formula, space group, case, functional, remark, Ga 2p BE shift vs. pristine crystal [eV], Ga 2p initial-state CLS vs. defect-free bulk [eV], core-hole screening component of the gallium 2p XPS chemical shift vs. the defect-free crystal [eV]
InGaZnO4, P2/m, "antimony substitutional on gallium, Ga and Zn ordered in rows, charge +2, atom: Ga with 4 O at 1.86 to 1.95 Å, 3.2 Å from the defect", r²SCAN ΔSCF, "such values missed their lab check, which had only other elements", 1.04, 1.06, -0.02